DFT results

crystal; symmetry; system; method; orientation-averaged phonon thermal conductivity at 300 K from r²SCAN Boltzmann transport calculations [W/(m·K)]; κ_lat along the lowest-conductivity axis (T = 300 K, BTE, r²SCAN) [W/(m·K)]; r2SCAN Boltzmann-transport lattice thermal conductivity anisotropy (highest/lowest direction) at 300 K
Rb3AsSe4; R3c, #161; temperature: 300; Boltzmann equation in r²SCAN; 0.26; 0.24; 1.14